Calculated properties

At the HSE06 with spin-orbit coupling level, rhombohedral PbAg2SeI2 (R3m, #160) shows an overall uniaxial spin fraction at the conduction band minimum in HSE06 of 50 %, a difference between the minimum direct gap and the fundamental gap (HSE06+SOC) of 0.03 eV and a valley splitting at the valence band maximum (HSE06) of 0.000 meV. According to HSE06 with spin-orbit coupling, Ag4PbSI4 (P3m1) has an overall uniaxial spin fraction at the conduction band minimum in HSE06 of 50 %, a valley splitting at the valence band maximum (HSE06) of 0.000 meV and a difference between the minimum direct gap and the fundamental gap (HSE06+SOC) of 0.04 eV. At the HSE06 with spin-orbit coupling level, rhombohedral PbAg3SeI3 (R3m, #160) shows an overall uniaxial spin fraction at the conduction band minimum in HSE06 of 50 %, a difference between the minimum direct gap and the fundamental gap (HSE06+SOC) of 0.00 eV and a valley splitting at the valence band maximum (HSE06) of 0.000 meV. At the HSE06 with spin-orbit coupling level, tetragonal HgBa3Te2F4 (I-4m2, #119) shows an overall uniaxial spin fraction at the conduction band minimum in HSE06 of 50 %, a difference between the minimum direct gap and the fundamental gap (HSE06+SOC) of 0.00 eV and a valley splitting at the valence band maximum (HSE06) of 0.000 meV. At the HSE06 with spin-orbit coupling level, monoclinic Pt7Pb3Se12 (Cm, #8) shows an overall uniaxial spin fraction at the conduction band minimum in HSE06 of 53 %, a valley splitting at the valence band maximum (HSE06) of 0.000 meV and a difference between the minimum direct gap and the fundamental gap (HSE06+SOC) of 0.09 eV.